Computed values

amorphous Al3O3N, reaction Al-N + NH3 → Al-NH2 + H-N of one molecule with one Al-N bond, at one 1.92 Å bond picked as typical, with the attacked Al bonded to 2 O and 2 N, and the leaving N to 4 Al at angles of 100°, 101° and 113° to the bond, at the transition state; r²SCAN+rVV10 (remark: a learned potential made the glass; other bonds change too); d(Al–N) between the attacked and leaving atoms: 2.15 angstrom; Al(attacked)–N(molecule) distance: 2.21 angstrom; distance of the transferred hydrogen atom from the molecule's nitrogen atom: 1.54 angstrom; d(N_leaving–H_transferred): 1.11 angstrom